DFT results

HSE predicts that B2 IrAl (space group Pm-3m) (+1.5% uniaxial strain along [001], other dimensions held) (remark: doubtful) has a Fermi velocity averaged over the Fermi surface of 7.971 10⁵ m/s.
GGA-PBEsol gives Hg$_{2}$PdZr (space group P4/mmm, No. 123) (remark: doubtful) a Fermi velocity averaged over the Fermi surface of 3.887 10⁵ m/s.
MS2 gives CuTa (space group Pm$\bar{3}$m, No. 221) (remark: doubtful) a Fermi velocity averaged over the Fermi surface of 3.612 10⁵ m/s.
HSE gives AuNiAg$_{2}$ (space group P4/mmm, No. 123) (at 4.5 GPa) a Fermi velocity averaged over the Fermi surface of 7.918 10⁵ m/s.
MS1 gives PdCu (space group Pmmn) a Fermi velocity averaged over the Fermi surface of 3.889 10⁵ m/s.
r²SCAN gives Ir2PtNi (space group I-4m2) a Fermi velocity averaged over the Fermi surface of 3.512 10⁵ m/s.
r²SCAN predicts that tantalum monocarbide (space group P6$_{3}$mc, No. 186) (on the lattice of TaN) (remark: doubtful) has a Fermi velocity averaged over the Fermi surface of 4.145 10⁵ m/s.
r2SCAN+SOC gives LiPdV$_{2}$ (space group P4/mmm, No. 123) (remark: doubtful) a Fermi velocity averaged over the Fermi surface of 3.334 10⁵ m/s.
LDA gives indium bismuthide (space group P4/mmm, No. 123) (at 1 GPa) (remark: doubtful) a Fermi velocity averaged over the Fermi surface of 8.478 10⁵ m/s.
GGA-PBEsol gives thallous selenide (space group P$\bar{3}$m1, No. 164) (on the lattice of In2Se) (remark: doubtful) a Fermi velocity averaged over the Fermi surface of 8.951 10⁵ m/s.
r²SCAN gives AgBi (space group P63/mmc) a Fermi velocity averaged over the Fermi surface of 8.882 10⁵ m/s.
vdW-DF2 predicts that MgIrSrBa (space group R3m, No. 160) (-1.2% biaxial strain in the (0001) plane) (remark: doubtful) has a Fermi velocity averaged over the Fermi surface of 3.693 10⁵ m/s.
LDA gives L12 Co$_{3}$Pt (remark: doubtful) a Fermi velocity averaged over the Fermi surface of 3.062 10⁵ m/s.
r²SCAN predicts that ZnPt$_{2}$Sc (space group P4/mmm, No. 123) (remark: doubtful) has a Fermi velocity averaged over the Fermi surface of 7.896 10⁵ m/s.
LDA gives AgTl$_{2}$Sb (space group Amm2, No. 38) (remark: doubtful) a Fermi velocity averaged over the Fermi surface of 7.794 10⁵ m/s.
HSE predicts that GaSn$_{3}$ (space group Pm$\bar{3}$m, No. 221) (on the lattice of Cu3Ga) (remark: doubtful) has a Fermi velocity averaged over the Fermi surface of 15.21 10⁵ m/s.
r²SCAN predicts that silver(I) selenide (space group P$\bar{3}$m1, No. 164) (remark: doubtful) has a Fermi velocity averaged over the Fermi surface of 3.797 10⁵ m/s.
r²SCAN predicts that NiPtCoFe (space group Pmmm, No. 47) (-0.5% biaxial strain in the (001) plane) (remark: doubtful) has a Fermi velocity averaged over the Fermi surface of 4.798 10⁵ m/s.
LDA predicts that AlCuRu$_{2}$ (space group P2/m, No. 10) (remark: doubtful) has a Fermi velocity averaged over the Fermi surface of 2.846 10⁵ m/s.
LDA predicts that CsCl-type lead(II) selenide (at 2 GPa) has a Fermi velocity averaged over the Fermi surface of 5.980 10⁵ m/s.
r²SCAN gives CsCl-type cobalt monosilicide (-4.5% biaxial strain in the (001) plane, other dimensions held) a Fermi velocity averaged over the Fermi surface of 3.497 10⁵ m/s, a near-E$_{F}$ spin polarization of -48.99 %, a max. atomic spin moment m$_{s}$ of 0.680 μB, a strain-induced change in total energy of 67.76 meV atom⁻¹ and a mean in-plane normal stress in the tension-positive convention of -23.56 GPa.
HSE predicts that Hf2Sn (space group I4/mmm) (+1.5% biaxial strain in the (001) plane) has a Fermi velocity averaged over the Fermi surface of 4.339 10⁵ m/s, a strain-induced change in total energy of 6.566 meV atom⁻¹ and a mean in-plane normal stress in the tension-positive convention of 3.240 GPa.
r2SCAN+SOC predicts that silicon (space group R$\bar{3}$m, No. 166) (remark: doubtful) has a Fermi velocity averaged over the Fermi surface of 15.65 10⁵ m/s.
HSE12s+SOC gives ordered BaZn$_{0.5}$Mg$_{0.5}$ (space group Imm2, No. 44) (on the lattice of Ba2ZnAl) a Fermi velocity averaged over the Fermi surface of 3.828 10⁵ m/s.